Within HSE06, on the structure from r2SCAN, barium dititanate (BaTi2O5) (Pnma) is found to have an ε∞ (HSE06) of 4.04. The (041) surface plane of RhZr3O (Cmcm) was studied in r2SCAN+rVV10, where its workfunction equals 3.65 eV. Within DFT-r2SCAN, MgB (R-3m) is found to have a plasma energy ħω_p (r2SCAN) of 5.79 eV, a r2SCAN resistivity of a square wire of width 8 nm at room temperature of 18.9 micro-ohm cm, a r2SCAN electron-phonon resistivity at 77 K in the Ziman approximation of 0.26 micro-ohm cm, a Drude momentum relaxation time at room temperature calculated with r²SCAN of 25.2 fs, a phonon-limited (1/ρ)(dρ/dT) at room temperature from r2SCAN of 0.559 % per K and a resistivity anisotropy ρ_max/ρ_min (r2SCAN) of 1.66. Within DFT-r2SCAN, IrFe8 (I4/mmm) is found to have a max. atomic moment of 2.88 μ_B, a net magnetization of 2.40 T, a magnitude of the spin polarisation of the Fermi-level density of states of 52 % and an energy by which FM order is favored over the best competing order of 261 meV per magnetic atom. Within DFT-HSE06, CuAu-I Ga0.5Al0.5As is found to have a calculated smallest direct gap of 1.97 eV and a calculated Eg (with SOC) of 1.76 eV. Within r2SCAN+rVV10, ordered Bi2Te1.5S1.5 (R3m) is found to have a shear modulus G of 20 GPa and a Young modulus of 49 GPa. WNa3N3 (Cc) was studied in DFT-r2SCAN, where its electronic dielectric constant equals 4.21, its lowest Γ-point optical vibrational wavenumber equals 53 cm-1, its highest Γ-point phonon frequency including LO–TO splitting equals 1004 cm-1, its lowest polar phonon frequency equals 53 cm-1 and its zero-frequency birefringence equals 0.507. Within r2SCAN+rVV10, AlGd3O (Pm-3m) is found to have a cutoff MFP giving half of the total lattice thermal conductivity at room temperature by the BTE with the r2SCAN meta-GGA of 32.5 nm and a four-phonon (4ph) share of scattering among the phonons responsible for heat transport at room temperature from the Peierls–Boltzmann equation in r2SCAN of 11.6 %. WSn3O6 (R3) was studied in DFT-r2SCAN, where its calculated smallest direct gap equals 2.04 eV. Pd4Zr3Ge4 (Immm) was studied in DFT-PBEsol, where its E_f equals -0.84 eV per atom. Within PBEsol, harmonic, Ba2ScSbO6 (Fm-3m) is found to have a lowest non-acoustic phonon frequency at Γ using the PBEsol functional (negative values denote imaginary modes) of 102 cm-1, an ω_max(Γ) (PBEsol, no NAC) of 740 cm-1, a lowest cell-doubling zone-boundary phonon frequency from PBEsol (imaginary frequencies given as negative) of 91 cm-1, a GGA-PBEsol frequency of the leading phonon instability (negative, 0 if absent) of 0 cm-1, a maximum phonon frequency (PBEsol) of 740 cm-1 and a mean vibrational frequency calculated with the PBEsol functional of 302 cm-1. Within r2SCAN+U, Mg2SiO4 (Fd-3m) is found to have a calculated smallest direct gap of 5.96 eV. Measurements on Mg2SiO4 (forsterite, Pnma) find a band gap of 8.7 eV (300 K, normal-incidence specular reflectance). R-phase bismuth ferrite was studied in Meep, on r2SCAN+U with the gap of HSE06, where its 365 nm extinction ratio as a wire-grid polarizer equals 2.1 dB and its wire grid polarizer transmission (365 nm) equals 94 %. The (01-15) surface plane of ScAuS2 (R-3m) was studied in DFT-r2SCAN, where its E_surf equals 0.55 J/m^2. Zn11Ca (I4_1/amd) was studied in phonons alone in r2SCAN, at 300 K, where its electron MFP at room temperature (r²SCAN, incl. SOC correction if any) equals 16.4 nm and its intrinsic (phonon-limited) resistivity ρ at room temperature equals 15.52 micro-ohm cm. Within strained cells' levels (r2SCAN, without spin-orbit coupling), cubic gallium phosphide is found to have a CBM deformation potential E_def of 3.7 eV. Within AMSET (on r2SCAN's bands), beta-magnesium pyrovanadate is found to have a photodiode electron mobility μn of 0.7 cm² V⁻¹ s⁻¹ and a hole mobility in the photodiode of 1.8 cm² V⁻¹ s⁻¹. chalcopyrite silver indium telluride (gap: own, wavelength: 248, period: 100, width: 30, height: 150) was studied in Meep, on r2SCAN+rVV10, where its 248 nm extinction ratio as a wire-grid polarizer equals 32.9 dB and its wire grid polarizer transmission (248 nm) equals 44 %. rock salt strontium oxide was studied in Boltzmann equation in r2SCAN, where its wave-like tunneling fraction of the lattice thermal conductivity at room temperature from the Boltzmann transport equation with r2SCAN equals 1.00 %, its κph anisotropy ratio (max/min, 300 K, r2SCAN-BTE) equals 1.00, its minimum over directions of the lattice thermal conductivity κl at room temperature from r2SCAN Boltzmann transport equals 13.41 W/(m·K), its average phonon linewidth-to-frequency ratio at room temperature from the Boltzmann transport equation with r2SCAN equals 2.90 % and its Tr(κL)/3 (r2SCAN, T = 300 K) equals 13.41 W/(m·K). Experiment gives SrO (Fm-3m) a thermal conductivity of 0.12 W/(cm K) (rocksalt, 298 K). Within DFT-r2SCAN, the (10-1) surface of Fe8Al2Si (C2/m) is found to have a workfunction of 4.20 eV. diamond cubic Si (Fd-3m) was studied in DFT-r2SCAN, where its density ρ equals 2.31 g/cm^3, its E_hull (compound itself excluded from the hull) equals 0 meV/atom and its cohesive energy (E_coh) equals 4.67 eV per atom. In experiments on Si (Fd-3m), the density is 2.33 g/cm³ (bulk) and the cohesive energy is 4.64 eV per atom (diamond). Within DFT-r2SCAN, the (011) surface plane of copper metavanadate (CuV2O6) (P-1) is found to have an E_surf of 0.52 J/m^2. Within DFT-r2SCAN, ZnCuAgSiTe4 (I-4) is found to have an electronic dielectric permittivity εel (r2SCAN meta-GGA) of 10.79. The (112) surface of Ca2Cd5 (Ibam) was studied in DFT-r2SCAN, where its workfunction equals 3.49 eV.